Calculated properties

r²SCAN gives monoclinic TiVO₄ (#12) a cell length a of 12.19 Å, a b-axis length of 3.738 Å, a length of lattice vector c of 6.454 Å, a volumetric mass density of 3.846 g/cm^3, an average nearest-neighbor distance of 1.823 Å and a β (conventional cell) of 107.0 °.
GGA-PBEsol gives WFeIr6 (P4/mmm) a cell length a of 5.401 Å, a length of lattice vector c of 3.821 Å, a volumetric mass density of 20.75 g/cm^3 and an average nearest-neighbor distance of 2.698 Å.